Calculated properties

crystal & method & shortest Ru-C distance (centre to ligand) [Å] & longest Ru-C distance (centre to ligand) [Å] & intrinsic atomic orbital charge on the central Ru [e] & Bader charge on the central Ru [e] \\
\hline
gaseous Ru(CO)3 & PBE0-D3(BJ) & 1.799 & 1.918 & 0.17 & 0.53 \\